Calculations on beta-brass (CuZn) (under biaxial strain of +1.5% in the (111) plane, other dimensions fixed) with PET-OMAD-S (machine-learned potential) yield a lowest Γ-point phonon frequency excluding acoustic modes (imaginary reported as negative) of 186.2 cm^-1. With PET-OMat-S (machine-learned potential), we obtain for KAgGe2H6 (Pm) a lowest Γ-point phonon frequency excluding acoustic modes (imaginary reported as negative) of 35.45 cm^-1. Calculations on Zn2HgP6F6 (C2/m) with rVV10 yield a lowest Γ-point phonon frequency excluding acoustic modes (imaginary reported as negative) of -52.25 cm^-1. With PET-OMAD-S (machine-learned potential), we obtain for Ge2CuS3 (P-3m1) a lowest Γ-point phonon frequency excluding acoustic modes (imaginary reported as negative) of 71.93 cm^-1. Calculations on Y5As (R-3m) with GGA-PBEsol yield a lowest Γ-point phonon frequency excluding acoustic modes (imaginary reported as negative) of 38.72 cm^-1. Calculations on PdCuIn (P-6m2) with PET-OMat-S (machine-learned potential) yield a lowest Γ-point phonon frequency excluding acoustic modes (imaginary reported as negative) of -44.43 cm^-1. With MACE-MPA-0 (machine-learned potential), we obtain for Co5Hg (Cmmm) a lowest Γ-point phonon frequency excluding acoustic modes (imaginary reported as negative) of 54.17 cm^-1. Calculations on Ru4CoCu3Al8 (Amm2) with PET-OMat-S (machine-learned potential) yield a lowest Γ-point phonon frequency excluding acoustic modes (imaginary reported as negative) of 92.98 cm^-1. Calculations on TiNiSi2 (P4/mmm) with GGA-PBEsol yield a lowest Γ-point phonon frequency excluding acoustic modes (imaginary reported as negative) of 61.76 cm^-1. With MACE-MPA-0 (machine-learned potential), we obtain for BaCa3Te4 (Cmmm) a lowest Γ-point phonon frequency excluding acoustic modes (imaginary reported as negative) of 50.34 cm^-1. Calculations on MnTaNb (P3m1) with GGA-PBEsol yield a lowest Γ-point phonon frequency excluding acoustic modes (imaginary reported as negative) of 169.3 cm^-1. With GGA-PBEsol, we obtain for NbNi (Pmma) a lowest Γ-point phonon frequency excluding acoustic modes (imaginary reported as negative) of 34.36 cm^-1. With MACE-MPA-0 (machine-learned potential), we obtain for Cs2Rb2KCuAs2 (R-3m) a lowest Γ-point phonon frequency excluding acoustic modes (imaginary reported as negative) of 19.30 cm^-1. Calculations on Ag7Ga2 (P-3m1) with PET-OMat-S (machine-learned potential) yield a lowest Γ-point phonon frequency excluding acoustic modes (imaginary reported as negative) of 29.94 cm^-1. With PET-OMat-S+D3(BJ) (machine-learned potential), we obtain for CClN (Pmmn) (P = 1.5 GPa) a lowest Γ-point phonon frequency excluding acoustic modes (imaginary reported as negative) of 79.06 cm^-1. With rVV10, we obtain for C18H10F2N2O4 (P2_1/c) (P = 2 GPa) a lowest Γ-point phonon frequency excluding acoustic modes (imaginary reported as negative) of 28.38 cm^-1.